With LDA, we obtain for a (11-20)-oriented surface of rhombohedral ordered Cd0.2Hg0.8Te in R3m, #160 (film thickness 9.2 Å) a valence band maximum below the vacuum level of 5.12 eV.

With PBE0@PBE, we obtain for a sheet of WO2 in P63/mmc (2 layers) a valence band maximum below the vacuum level of 6.93 eV.

Calculations on a freestanding sheet of monoclinic ordered InTe0.25Se0.5S0.25 in Cm, #8 (thickness of 2 layers) with GGA-PBE (remark: doubtful) yield a valence band maximum below the vacuum level of 5.09 eV.

Calculations on the (11-20) surface of PbCdSeTe in R3m (8.7 Å film) with HSE06@PBE yield a valence band maximum below the vacuum level of 5.49 eV.